compound	space group	system	method	volume [Å³ per atom]
CaGe2Ir2	I4/mmm	-	r2SCAN-L	18.9
PbZnSe2	Cm	-	PBEsol	28.0
ZnRh2Pt	Cmmm	-	HSE06	13.9
Tl2MgSiSe4	I-42m	(001)-plane biaxial strain: -1%	PET-OMAD-S (machine-learned potential)	25.3